First-principles data

Task: estimate the HSE06 result for Li on a lattice site (Li_{C}) in C (Fd-3m, cubic) (charge 0, spin 3/2, about C3v symmetry, nucleus: C with 4 C at 1.49 to 1.55 Å, 4.16 Å from the atom with the most spin, mean of 3 alike).
Answer: isotropic ¹³C hyperfine coupling a -4.58 MHz, axial ¹³C hyperfine coupling b (A∥ = a + 2b) 0.83 MHz, net spin on the atom (in its Voronoi cell) 0.004 electrons, net s spin on the atom (in its PAW sphere) -0.002 electrons and net p spin on the atom (in its PAW sphere) -0.003 electrons